compound  space group  case  functional  remark  defect formation energy [eV]
uranium rhenium silicide U₄Re₇Si₆  Im-3m  neutral Si monovacancy (VSi), 34-atom cell, from the pure elements  PBEsol+SOC  doubtful: it includes the strain energy of another functional's geometry  4.05
titanium ruthenium nickel silicide Ti₄RuNi₃Si₄  Pm  neutral Si monovacancy (VSi) (site 4 of 4), 24-atom cell, from the pure elements  HSE06  doubtful: it includes the strain energy of another functional's geometry  3.81
C₈MoSi₇  I-4m2  neutral C-on-Si antisite (CSi) (site 2 of 2), 32-atom cell, from the pure elements  HSE06  doubtful: it includes the strain energy of another functional's geometry  4.72
calcium zinc oxide Ca₃ZnO₄  Pmn2₁  neutral Zn-on-Ca antisite (ZnCa) (site 1 of 2), 32-atom cell, from the pure elements  PBEsol  -  3.33